hydroxylated α-Al2O3(0001), with 15.3 bridging OH per nm², reaction (O)2AlMe* + H2O → (O)2Al(OH)* + CH4 (co-reactant's ligand exchange; following O-H* + AlMe3 → O-AlMe2* + CH4 and then O-H* + O-AlMe2* → (O)2AlMe* + CH4; the grafted Al is bonded to two O and one OH of the surface), 1.37 nm² cell; r²SCAN+rVV10; new Al-O bond length in the product 1.73 angstrom